According to r²SCAN+rVV10, the reaction La-O + HF → La-F + H-O of one molecule with one La-O bond in amorphous LaAlO3 (at one 2.5 Å bond picked as typical, with the attacked La bonded to 6 O, and the leaving O to 1 Al and 3 La at angles of 94°, 98° and 141° to the bond, in the product) (remark: a learned potential made the glass; other bonds change too; the molecule falls apart with no barrier) has a Bader charge on La at the site of attack of 2.18 e, an AIM charge on the departing oxygen atom of -1.48 e, a Bader charge on the F atom of the molecule of -0.82 e and an atoms-in-molecules (AIM) net charge of the transferred hydrogen of 0.64 e.